First-principles data

compound; symmetry; functional; result
Na2HgBrCl3; Amm2; PBEsol; "largest normal-mode wavenumber at the simulation cell's Brillouin-zone center 197.5 cm-1; mixing enthalpy with respect to Cmmm Na2HgBr4 and Cmmm Na2HgCl4 -8.030 meV/atom"
ordered CaMg0.5Cd0.5O2; Cmmm; r²SCAN; "largest normal-mode wavenumber at the simulation cell's Brillouin-zone center 536.1 cm-1; mixing enthalpy with respect to Cmmm Mg3CdO4 and Cmmm Ca3CdO4 47.15 meV/atom"
NaZrRhSn; F-43m; PBEsol; largest normal-mode wavenumber at the simulation cell's Brillouin-zone center 294.3 cm-1
Ti3GeO8; Pmmm; r²SCAN; largest normal-mode wavenumber at the simulation cell's Brillouin-zone center 828.7 cm-1
Sr2GeTe5; Cm; PET-OMat-S (machine-learned potential); largest normal-mode wavenumber at the simulation cell's Brillouin-zone center 193.1 cm-1
ZnInAlSe2S2; C2; PET-OMAD-S (machine-learned potential); "largest normal-mode wavenumber at the simulation cell's Brillouin-zone center 429.5 cm-1; mixing enthalpy with respect to I-4 ZnInAlS4 and I-4 ZnInAlSe4 3.496 meV/atom"
La2NbVO8; I-4m2; r²SCAN; "largest normal-mode wavenumber at the simulation cell's Brillouin-zone center 883.8 cm-1; mixing enthalpy with respect to I41/amd LaVO4 and I41/amd LaNbO4 1.674 meV/atom"
ordered Zn0.5Cd0.5S; P-4m2; PBEsol; "largest normal-mode wavenumber at the simulation cell's Brillouin-zone center 305.3 cm-1; mixing enthalpy with respect to F-43m ZnS and F-43m CdS 15.85 meV/atom"
KRbSiF2Cl4; Cm; PBEsol; "largest normal-mode wavenumber at the simulation cell's Brillouin-zone center 812.0 cm-1; mixing enthalpy with respect to C2/m Rb2SiF2Cl4 and C2/m K2SiF2Cl4 2.253 meV/atom"
RbIF; I4/mmm; HSE06; largest normal-mode wavenumber at the simulation cell's Brillouin-zone center 254.4 cm-1
Ba6Se3TeS2; C2/m; r²SCAN; "largest normal-mode wavenumber at the simulation cell's Brillouin-zone center 182.0 cm-1; mixing enthalpy with respect to P4/mmm Ba2SeTe and P4/mmm Ba2SeS 2.463 meV/atom"
Ta2Nb2AsP3; Cm; r²SCAN; "largest normal-mode wavenumber at the simulation cell's Brillouin-zone center 394.6 cm-1; mixing enthalpy with respect to Cm Nb4AsP3 and Cm Ta4AsP3 -0.440 meV/atom"